Calculated properties

Q: What does HSE06 give for HfCu3S4 (space group I-42m)?
A: The volume is 20 Å³/atom.